DFT results

[HSE06 hybrid DFT] Sr2BaTe3 in C2/c, #15: polycrystalline shear modulus in the Voigt-Reuss-Hill approximation = 19.97 GPa, modulus of elasticity (Hill average) = 49.76 GPa, Poisson's ratio from the Hill-averaged bulk and shear moduli = 0.246, speed of sound (longitudinal, polycrystalline) = 3.493 km s⁻¹, aggregate shear-wave velocity V_S = 2.027 km s⁻¹, Debye temperature derived from elastic moduli = 196.4 K
[r2SCAN meta-GGA] (100) In8Sr surface in I4/mmm, #139, 4.9 Å thick film: mean distance to the closest neighbouring atom = 3.005 Å, distance between the top and bottom atomic planes of the slab = 3.370 Å, min. internuclear distance = 2.913 Å